First-principles data

## TiNb₅W₂Co₄ intermetallic [I4/mmm]
HSE06 results
remark: doubtful: it includes the strain energy of another functional's geometry
alloy formation enthalpy from the P4/mmm parent compounds Ti₃WCo₂ and Nb₃WCo₂: -44.62 meV/atom

## B₇N₅P₂ [R3m], tellurium-for-phosphorus substitution (site 1 of 2), dopant: Te, 25%
HSE06 results
average DOS within approximately ±0.4 eV of the Fermi level: 0.052 states/eV per atom

## GeMg₂Se₄ (101) [I4̄2m], 15.7 Å thick film
HSE06 results
ionization potential: 6.79 eV

## LiSbS [P21/m], (100) surface, 8.8 Å film
r²SCAN results
surface energy: 0.26 J/m²

## titanium chromium nitride (Ti₅Cr₃N₈) [P4mm], carbon-for-nitrogen substitution (site 7 of 8), dopant: C, 6.25%
r²SCAN results
average DOS within approximately ±0.4 eV of the Fermi level: 0.368 states/eV per atom
spin polarisation in the vicinity of the Fermi level: 2.15 %
total spin magnetic moment of the cell: 15.22 μB
largest atomic spin magnetic moment: 2.474 μB

## lead cadmium selenide (PbCd₂Se₃) [C2/c]
TM results
remark: doubtful: it includes the strain energy of another functional's geometry
formation enthalpy: -0.52 eV/atom

## potassium copper hydride (KCuH₂) [I4̄2d], neutral vacancy on the hydrogen sublattice, 32 atoms/cell
PBE0 results
remark: doubtful
computed widest DOS gap near the Fermi level E_F: 1.512 eV

## scandium cadmium silicide (Sc₆Cd₅Si) [Cmmm]
r2SCAN+D3(BJ) results
V/N: 20.6 A^3/atom

## CdHg₂SeTe₂ (100) [Cmc2₁], 6.7 Å thick film
GGA-PBEsol results
surface energy: 0.17 J/m²

## vanadium telluride (V₂Te) [P4/nmm], phosphorus-for-tellurium substitution, 1 in every 8 substituted
r2SCAN+D3(BJ) results
average DOS within approximately ±0.4 eV of the Fermi level: 0.776 states/eV per atom

## AlGaPSb [P4̄m2], sulfur-for-phosphorus substitution (next to 4 Al), 1 in every 8 substituted
LDA results
substitutional energy: -0.12 eV

## magnesium cadmium boride (Mg₃CdB₈) [P6/mmm]
SevenNet-0 (machine-learned potential) results
formation enthalpy: -0.02 eV/atom

## InS₃Si [P3̄1m]
rev-vdW-DF2 results
V/N: 21.9 A^3/atom

## Au₄Cu₃ intermetallic [I4/mmm]
EAM (force field) results
remark: doubtful: it relaxed to a cell whose proportions differ from the given one's by over 8%
lowest Γ-point phonon frequency excluding acoustic modes (imaginary reported as negative): 46.28 1/cm

## keithconnite (Pd₂₀Te₇), manganese-for-palladium substitution (site 3 of 4), 1 in every 20 substituted
HSE06 results
average DOS within approximately ±0.4 eV of the Fermi level: 0.334 states/eV per atom
spin polarisation in the vicinity of the Fermi level: -1.42 %
total spin magnetic moment of the cell: 4.657 μB
largest atomic spin magnetic moment: 4.535 μB

## scandium hafnium titanium antimonide (ScHfTi₂Sb₂) [I4mm], (100) surface plane, 9.9 Å thick film
GGA-PBEsol results
computed VBM–CBM gap: 0.00 eV